H2O on the DMBD-covered Ru(0001) surface (1.3 DMBD nm⁻²), 1.59 nm² cell, dmbd: 2,3-dimethylbutadiene
functional: rev-vdW-DF2
shortest interfacial O–Ru bond, adsorbate O to surface Ru: 2.33 angstrom
d_O–H of the adsorbed species: 0.98 angstrom